transition-state theory on optB88-vdW//r2SCAN+rVV10 predicts that H2 adsorbed on a full inhibitor layer of pivalic acid (bound by tBuCOOH + OH* → C5H9O2* + H2O; 0.7 per nm²) on methylated amorphous SiO2 with 2.8 Si-CH3/nm² and 1.4 OH/nm² (model of SiOCH) (1.45 nm² surface unit cell, gas-phase pressure of 10 Pa) (remark: r2SCAN+rVV10 missed its lab check on layers' densities and losses; one patch of a glass that a learned potential made; the slab may have a lower form) has a base-10 logarithm of the equilibrium fractional coverage of the intact adsorbate at 250 °C, without reactions of -6.2.
transition-state theory on optB88-vdW//r2SCAN+rVV10 gives H2 adsorbed on a full inhibitor layer of (dimethylamino)trimethylsilane (bound by SiMe3(NMe2) + H* → SiC3H9* + C2H7N; 2.7 per nm²) on amorphous Al2O3 surface with an OH density of 7.2 nm⁻² (1.11 nm² surface unit cell, gas-phase pressure of 10 Pa) (remark: r2SCAN+rVV10 missed its lab check on layers' densities and losses; one patch of a glass that a learned potential made; the slab has a lower form) a base-10 logarithm of the equilibrium fractional coverage of the intact adsorbate at 250 °C, without reactions of -6.7.
transition-state theory on optB88-vdW//r2SCAN+rVV10 predicts that bis(ethylcyclopentadienyl)ruthenium adsorbed on a full inhibitor layer of diethyl disulfide (bound by Et2S2 → 2 C2H5S*; 2.5 per nm²) on clean Ru(0001) surface (1.57 nm² surface unit cell, gas-phase pressure of 10 Pa) (remark: not checked against measurements; with estimated vibrations) has a base-10 logarithm of the equilibrium fractional coverage of the intact adsorbate at 250 °C, without reactions of -8.2.
transition-state theory on rev-vdW-DF2//r2SCAN+rVV10 gives Hf(NO3)4 adsorbed on a full inhibitor layer of acetic acid (bound by AcOH + NH2* → C2H3O2* + NH3; 4.3 per nm²), less one molecule per cell, on amorphous Si3N4 with 4.3 NH2 and 4.3 NH per nm² (1.16 nm² cell, gas at 10 Pa) (remark: not checked against measurements; one patch of a glass that a learned potential made; the slab has a lower form; with estimated vibrations) a base-10 logarithm of the equilibrium fractional coverage of the intact adsorbate at 250 °C, without reactions of -6.3.
transition-state theory on optB88-vdW//r2SCAN+rVV10 gives dicarbonyl(methylcyclopentadienyl)(nitrosyl)molybdenum adsorbed on a full inhibitor layer of acetic acid (bound by AcOH → C2H3O2* + ½ H2; 7.4 per nm²), less one molecule per cell, on bare W(110) (1.48 nm² cell, gas at 10 Pa) (remark: not checked against measurements; with estimated vibrations) a base-10 logarithm of the equilibrium fractional coverage of the intact adsorbate at 250 °C, without reactions of -8.8.